Calculated properties

At the DFT-r2SCAN level, a neutral Hf-site vacancy (V_Hf) (6-fold site) in Hf4C3Ge (P6_3/mmc) (48-atom cell, from the pure elements) (remark: doubtful) shows an E_f of 8.12 eV. At the PET-OMat-S (machine-learned potential) level, neutral antisite vanadium on the Ta sublattice (next to 3 Ta, 1 Ti and 12 V) in TiTa3V8 (P3m1) (36-atom cell, from the pure elements) shows an E_f of 0.77 eV. At the rVV10 level, a neutral Hf-site vacancy (V_Hf) (site 1 of 5) in HfSeTe (P1) (30-atom cell, from the pure elements) (remark: doubtful: it relaxed to a cell whose proportions differ from the given one's by over 8%) shows an E_f of 4.16 eV. At the vdW-DF-C09 level, a neutral Te-site vacancy (V_Te) (site 2 of 2) in Zn4SSeTe2 (R3m) (32-atom cell, from the pure elements) (remark: doubtful: it includes the strain energy of another functional's geometry) shows an E_f of 3.74 eV. At the DFT-r2SCAN level, a neutral Cr-on-Fe antisite in Cr2FeGaN (P4/mmm) (30-atom cell, from the pure elements) (remark: doubtful: the cell may not be fully relaxed) shows an E_f of -0.63 eV. At the r²SCAN+rVV10 level, a neutral As-on-Ga antisite (site 6 of 6) in Ga6PAs4Sb (Cm) (36-atom cell, from the pure elements) shows an E_f of 2.24 eV. According to DFT-PBEsol, a neutral Ti-site vacancy (V_Ti) in TiMo7 (P4/mmm) (32-atom cell, Mo-rich) has an E_f of 3.47 eV. At the r²SCAN+D4 level, a neutral Sr-site vacancy (V_Sr) in Sr3InO (Pm-3m) (40-atom cell, from the pure elements) (remark: doubtful) shows an E_f of 1.92 eV. At the MACE-MPA-0 (machine-learned potential) level, a neutral Ag-site vacancy (V_Ag) in Sc2PdAg (P4/mmm) (32-atom cell, from the pure elements) shows an E_f of 1.29 eV. According to DFT-PBEsol, a neutral Sc-on-Y antisite in YScCSe (R3m) (64-atom cell, from the pure elements) has an E_f of 0.08 eV. According to BEEF-vdW, neutral antisite Ru on the Hf sublattice (Ru_Hf) in HfRuNiSi2 (I-4m2) (25-atom cell, from the pure elements) (remark: doubtful: it includes the strain energy of another functional's geometry) has an E_f of 2.81 eV. According to rev-vdW-DF2, a neutral H interstitial in LaAl3Ge2 (P63/mmc) (48-atom cell, from the pure elements) (remark: doubtful: it includes the strain energy of another functional's geometry) has an E_f of 0.09 eV. At the SevenNet-l3i5 (machine-learned potential) level, a neutral O-site vacancy (V_O) (site 2 of 10) in triclinic hilgardite (Ca2H2B5O10Cl) (P1) (40-atom cell, from the pure elements) shows an E_f of 6.14 eV. According to r²SCAN+D3(BJ)-ATM, neutral antisite Y on the Sn sublattice (Y_Sn) in La2YSn (P4/mmm) (32-atom cell, from the pure elements) has an E_f of 2.97 eV. According to DFT-r2SCAN, a neutral Al-site vacancy (V_Al) (site 2 of 2) in LaAg6Al6 (C2/m) (26-atom cell, from the pure elements) has an E_f of 0.76 eV. According to PET-OMat-S (machine-learned potential), neutral antisite Au on the Sr sublattice (Au_Sr) in SrAu6Ga2 (C2/m) (36-atom cell, from the pure elements) has an E_f of 3.55 eV. According to DFT-HSE06, neutral antisite Mg on the Ni sublattice (Mg_Ni) in Mg3Ni2Ga (Fd-3m) (24-atom cell, from the pure elements) (remark: doubtful: it includes the strain energy of another functional's geometry) has an E_f of 1.20 eV. According to vdW-DF3-opt1, a neutral S-site vacancy (V_S) (site 3 of 4) in Mg2Pb5S7 (C2/m) (42-atom cell, from the pure elements) (remark: doubtful: it includes the strain energy of another functional's geometry) has an E_f of 2.23 eV. According to r²SCAN+D3(BJ)-ATM, a neutral Si-site vacancy (V_Si) (8-fold site) in Ru4Ge3Si3 (C2) (40-atom cell, from the pure elements) (remark: doubtful: it includes the strain energy of another functional's geometry) has an E_f of 3.77 eV. According to SevenNet-l3i5 (machine-learned potential), a neutral I-site vacancy (V_I) (site 1 of 2) in Sc7NiI12 (R-3) (40-atom cell, from the pure elements) has an E_f of 2.38 eV. At the DFT-HSE06 level, a neutral Li interstitial (Li_i) in Si5C3 (P3m1) (32-atom cell, Si-rich) (remark: doubtful: it includes the strain energy of another functional's geometry) shows an E_f of 0.57 eV. At the WC level, a neutral Ga-site vacancy (V_Ga) (site 5 of 6) in Ga6P5Sb (P3m1) (48-atom cell, from the pure elements) (remark: doubtful: it includes the strain energy of another functional's geometry) shows an E_f of 3.20 eV. At the optB86b-vdW level, a neutral V vacancy in TaNb2VN4 (P-6m2) (32-atom cell, from the pure elements) (remark: doubtful: it includes the strain energy of another functional's geometry) shows an E_f of 4.38 eV. According to LAK, neutral antisite Ir on the Al sublattice (Ir_Al) in Mg2IrAl3 (P6_3/mmc) (36-atom cell, from the pure elements) (remark: doubtful: it includes the strain energy of another functional's geometry) has an E_f of -1.01 eV.